Calculated properties

LaSi2TaO8 (I-4); PBEsol; elastic constant C13 144.8 GPa; elastic constant C33 267.2 GPa; elastic constant C44 36.29 GPa; Poisson's ratio (Hill average) 0.357; longitudinal speed of sound in a polycrystal 6.742 km/s; transverse speed of sound in a polycrystal 3.176 km/s
tetragonal CdScY (I4mm); HSE06; elastic constant C13 45.95 GPa; elastic constant C33 81.90 GPa; elastic constant C44 52.88 GPa; Poisson's ratio (Hill average) 0.235; longitudinal speed of sound in a polycrystal 4.496 km/s; transverse speed of sound in a polycrystal 2.646 km/s
LiGdPtGe$_2$ (I-4m2); r2SCAN; elastic constant C13 80.65 GPa; elastic constant C33 185.9 GPa; elastic constant C44 65.51 GPa; largest spin moment on one atom 7.135 μB; Poisson's ratio (Hill average) 0.272; longitudinal speed of sound in a polycrystal 4.388 km/s
hexagonal Al$_2$RuTi (P$\bar{6}$m2); r2SCAN; elastic constant C13 98.54 GPa; elastic constant C33 289.7 GPa; elastic constant C44 114.2 GPa; Poisson's ratio (Hill average) 0.246; longitudinal speed of sound in a polycrystal 6.982 km/s; transverse speed of sound in a polycrystal 4.051 km/s
Sr2GeI6 (R-3m); HSE06+D3(BJ); elastic constant C13 10.36 GPa; elastic constant C33 24.13 GPa; elastic constant C44 7.92 GPa; Poisson's ratio (Hill average) 0.276
trigonal SSe$_5$SnZr$_2$ (P3m1); rVV10; elastic constant C13 12.63 GPa; elastic constant C33 39.96 GPa; elastic constant C44 8.55 GPa; Poisson's ratio (Hill average) 0.262
trigonal Al$_3$As$_2$Ga$_3$P$_4$ (P3m1); PBEsol; elastic constant C13 40.54 GPa; elastic constant C33 160.6 GPa; elastic constant C44 40.63 GPa; Poisson's ratio (Hill average) 0.258; Vickers hardness (empirical estimate) 6.986 GPa; longitudinal speed of sound in a polycrystal 6.190 km/s
tetragonal MoPtW$_2$ (P4/mmm); r2SCAN; elastic constant C13 261.9 GPa; elastic constant C33 394.3 GPa; elastic constant C44 185.2 GPa; Poisson's ratio (Hill average) 0.324; longitudinal speed of sound in a polycrystal 5.172 km/s; transverse speed of sound in a polycrystal 2.641 km/s
rhombohedral Al$_7$As$_6$Sb (R3m); PBEsol; elastic constant C13 36.27 GPa; elastic constant C33 134.9 GPa; elastic constant C44 32.82 GPa; Poisson's ratio (Hill average) 0.269; Vickers hardness (empirical estimate) 5.662 GPa; longitudinal speed of sound in a polycrystal 5.582 km/s
tetragonal ordered Hf$_{0.5}$Zr$_{0.5}$Li (P4mm); HSE06; elastic constant C13 17.49 GPa; elastic constant C33 35.46 GPa; elastic constant C44 18.79 GPa; Poisson's ratio (Hill average) 0.228; longitudinal speed of sound in a polycrystal 3.517 km/s; transverse speed of sound in a polycrystal 2.088 km/s
rhombohedral MoO$_6$Pb$_3$ (R$\bar{3}$); PBEsol; elastic constant C13 79.39 GPa; elastic constant C33 105.0 GPa; elastic constant C44 15.74 GPa; Poisson's ratio (Hill average) 0.412; longitudinal speed of sound in a polycrystal 3.642 km/s; transverse speed of sound in a polycrystal 1.408 km/s
tetragonal AgAl$_2$NaS$_4$ (I$\bar{4}$); PBEsol; elastic constant C13 50.45 GPa; elastic constant C33 56.83 GPa; elastic constant C44 23.25 GPa; Poisson's ratio (Hill average) 0.369; longitudinal speed of sound in a polycrystal 5.097 km/s; transverse speed of sound in a polycrystal 2.324 km/s
La2SH4 (R-3m); PBEsol; elastic constant C13 36.21 GPa; elastic constant C33 137.0 GPa; elastic constant C44 33.08 GPa; Poisson's ratio (Hill average) 0.255; longitudinal speed of sound in a polycrystal 5.146 km/s; transverse speed of sound in a polycrystal 2.951 km/s
tetragonal H$_5$IrSr$_2$ (I4mm); PBEsol; elastic constant C13 24.91 GPa; elastic constant C33 93.89 GPa; elastic constant C44 26.69 GPa; Poisson's ratio (Hill average) 0.239; longitudinal speed of sound in a polycrystal 3.866 km/s; transverse speed of sound in a polycrystal 2.263 km/s